1. amorphous In-Ga-Zn oxide (In:Ga:Zn = 4:2:3), Ga atom (bonded to 4 O; 3.95 Å from the defect) at an O vacancy (charge +2; the missing O was bonded to 2 In and 2 Zn; nearest metals Zn at 2.3 Å, In at 2.5 Å, Zn at 2.6 Å, In at 3.1 Å and In at 3.3 Å): r2SCAN (remark: not checked against measurements; a learned potential made the glass; without the cell's charged background, about 0.2 eV higher per unit of positive charge; with the core hole its sign may differ) initial-state Ga 1s core-level shift (CLS) from the mean Ga binding energy in the defect-free film 0.15 eV, initial-state Ga 1s core-level shift (CLS) from the same atom's binding energy in the pristine structure 0.05 eV
2. In-Ga-Zn oxide (amorphous, 2:1:3 metal atomic ratio), In atom (bonded to 6 O; 2.67 Å from the defect) at interstitial H (charge +1; as a hydroxyl; nearest metals Zn at 2.5 Å, In at 2.7 Å, In at 2.7 Å, In at 2.7 Å and Zn at 2.9 Å): HSE06 on r2SCAN geometries (remark: such values missed their lab check, which had only other elements; a learned potential made the glass; includes a lasting rearrangement of the glass) ¹¹⁵In nuclear quadrupole coupling constant (C_Q) -399 MHz
3. one B-for-Al substitution 4.0 Å deep in Al3Ta(110) with Al termination: r2SCAN+rVV10 on rescaled rev-vdW-DF2 geometries (remark: the same calculation in rev-vdW-DF2 missed its lab check on pure metals) substitutional incorporation energy (B source: gaseous BH3 minus 3/2 H2, Al sink: crystalline Al) 0.53 eV
4. bixbyite In2O3 (Ia-3), Cr at the In position, on the In site with 6 O neighbours at a mean 2.19 Å, net spin 2 μB at charge +1 and 3 μB at charge 0, in a metastable form at charge 0: DD-r2SCAN (remark: such values missed their lab check) structural relaxation energy of the q = +1 state from the atomic positions of the q = 0 state 1.05 eV, S (q = +1, from the q = 0 geometry) 21, effective phonon energy ħΩ in charge state +1, along the +1/0 configuration coordinate 47 meV, structural relaxation energy of the q = 0 state from the atomic positions of the q = +1 state 1.18 eV, S (q = 0, from the q = +1 geometry) 25, effective phonon energy ħΩ in charge state 0, along the +1/0 configuration coordinate 45 meV
5. Al3Sc (Pm-3m), Ta at the Al position: PBEsol + defect scattering theory (remark: not checked against measurements) residual resistivity increase per at.% of defects, dilute limit 25.9 μΩ cm per at.%
6. Al(N(CH3)2)2 + Ti(CH3)Cl3 → Al(N(CH3)2)2Cl + Ti(CH3)Cl2 (all species adsorbed, γ-TiAl(110), Al termination): optB88-vdW//rev-vdW-DF2 (remark: the same calculation in rev-vdW-DF2 missed its lab check; close to its periodic image, so may depend on the cell's size; a lower minimum lies just before the saddle) ΔE‡ from the separately adsorbed reactants 0.52 eV
7. polar orthorhombic (Pca21) HfO2 with In on 12.5% of the cation sites and compensating vacancies on 3.12% of the O sites, stress-free, one quasi-random Hf28In4O62 cell: LDA (remark: not checked against measurements) isotropic aggregate bulk modulus, (K_V + K_R)/2 220 GPa, modulus of rigidity (Hill average) 100 GPa
8. isolated Se⁰–Nb⁰ atom pair, lowest electronic state found, classical scattering by the repulsive part of the potential, Nb striking Se at rest, by laboratory energy: scalar-relativistic r2SCAN (remark: not checked against measurements) nuclear stopping cross-section S_n(E) at E = 218 eV 500 eV Å², nuclear stopping cross-section S_n(E) at E = 653 eV 930 eV Å², nuclear stopping cross-section S_n(E) at E = 2176 eV 1640 eV Å², nuclear stopping cross-section S_n(E) at E = 6529 eV 2620 eV Å²
9. Ru(0001)-(2×2) with 0.25 ML of O in hcp sites, surface O atom (bonded to 3 Ru, and to Mo of the adsorbate; 0.1 Å above the adsorbate-free surface's top heavy atom) beside intact adsorbed Mo(NMe2)4, coverage 0.99 per nm²: RPBE ΔSCF on r2SCAN+rVV10 geometries (remark: its lab check passed, but had no case like this; partly dissociated, with a bond stretched by over 18%) O 1s core-electron binding energy (CEBE) from E_F on a scale anchored to one measured line 530.63 eV
10. amorphous InGaZnO4 with 6.9 OH per nm², Cl atom (in Cl2HOZr; bonded to Zr; accepting an H bond from O; one of 2 alike) of the adsorbed product of the step O-ZrCl3* + H2O → O-ZrCl2(OH)* + HCl (earlier: ZrCl4 binds at O-H and loses Cl as HCl), coverage 0.86 per nm²: r2SCAN ΔSCF on r2SCAN+rVV10 geometries (remark: its lab check passed, but had no case like this; one small patch, and a learned potential made the glass; the surface is metastable, as it has a lower form; the product may have lower forms) Cl 2p3/2 binding energy (referenced to the vacuum level of the adsorbate-free surface, calibrated to one measured line) 202.89 eV
11. H(ads) on NiSi(111) with mixed Ni–Si termination and 13.0 Si(ads) per nm² already present, 1.54 nm² cell: rev-vdW-DF2 (remark: this method missed its lab check on clean surfaces; the search may have missed a lower arrangement of the layer) formation energy w.r.t. H2 gas -0.57 eV
12. In-Ga-Zn oxide (amorphous, 2:1:2 metal atomic ratio), O atom (bonded to 3 In at 2.09 to 2.23 Å), defect-free, quenched sample 1: HSE06 on r2SCAN geometries (remark: such values missed their lab check; a learned potential made the glass) C_Q(¹⁷O) 5.45 MHz
13. RuSi (Pm-3m), 0.2 at.% excess Si: PBEsol + transition-state theory with r2SCAN vibrations (remark: the same calculation in r2SCAN missed its lab check on diffusion in compounds; a lower path may exist) -d ln D/d(1/k_BT) at 300 °C, D being the net-transport (not tracer) diffusivity of Si 3.68 eV, base-10 logarithm of the net-transport diffusion coefficient of silicon, as distinct from its tracer value, in cm²/s at 100 °C -47.0, base-10 logarithm of the net-transport diffusion coefficient of silicon, as distinct from its tracer value, in cm²/s at 300 °C -29.7, base-10 logarithm of the net-transport diffusion coefficient of silicon, as distinct from its tracer value, in cm²/s at 400 °C -24.9
14. oxygen interstitial defect in a-In-Ga-O, In/Ga = 1/2, at a site where it rests at charge 0 as a peroxide ion, with O bonded to Ga at 1.88 Å, Ga at 2.12 Å, and O bonded to Ga at 2.00 Å, Ga at 2.01 Å: r2SCAN (remark: a learned potential made the glass; not checked against measurements, and a related check on crystals missed; the RPA puts such levels lower in energy; one site in one model; includes a lasting rearrangement of the glass) (0/2-) charge transition level below the CBM 1.34 eV
15. amorphous Ta2O5 with 4.7 OH per 100 Å² of surface, reaction [C2H3O2]* + Ru(tmm)(CO)3 → [C2H3O2]Ru(tmm)(CO)2* + CO (Ru(tmm)(CO)3 = tricarbonyl(trimethylenemethane)ruthenium) at a full inhibitor layer of acetic acid (bound by AcOH + OH* → C2H3O2* + H2O; 3.9 per nm²), less one molecule per cell,, 1.27 nm² cell: r2SCAN+rVV10 (remark: not checked against measurements; from a constrained structure, not a true saddle; one patch of a glass that a learned potential made; the slab has a lower form) ΔE‡ relative to the separated reactants 0.77 eV, activation barrier relative to the adsorbed state 1.93 eV
16. B1 MgO, Ti at the Mg position, charge +2, no free-carrier scattering, 1e20 defects/cm³: HSE06 (partly with r2SCAN force constants) + T-matrix and Boltzmann transport (remark: the same calculation in r2SCAN missed its lab check on dopants that give free carriers; the defect's scattering is probably a little low) average phonon-defect scattering rate at 2 THz 0.17 ns⁻¹, average phonon-defect scattering rate at 3 THz 0.92 ns⁻¹, average phonon-defect scattering rate at 4 THz 3.5 ns⁻¹, average phonon-defect scattering rate at 6 THz 100 ns⁻¹, average phonon-defect scattering rate at 8 THz 110 ns⁻¹, average phonon-defect scattering rate at 12 THz 160 ns⁻¹